{"formula": "ordered Ta0.5Nb0.5C", "sg": "P-6m2", "case": "(11-20) surface, 9.2-Å-thick slab", "xc": "LDA", "surface energy [J/m2]": 2.65}